Calculations on K4HI2Cl in P2/m with r2SCAN+rVV10 yield an average volume per atom of 34.8 Å³ per atom.

Calculations on Al2Zn9Ca3 in Immm, orthorhombic with r2SCAN yield an average volume per atom of 18.3 Å³ per atom.